Calculations on Al_Ti (q = 0) in AlC₂Ti (R3̄m) (relative to the pure elements, supercell of 28 atoms) with optB88-vdW (remark: doubtful: it includes the strain energy of another functional's geometry) yield a formation energy of 2.7 eV. With DFT-LDA, we obtain for Va_Zr (q = 0) (site 1 of 2) in HfO₈Zr₃ (P4̄2m) (relative to the pure elements, supercell of 24 atoms) (remark: doubtful: it includes the strain energy of another functional's geometry) a formation energy of 17.5 eV.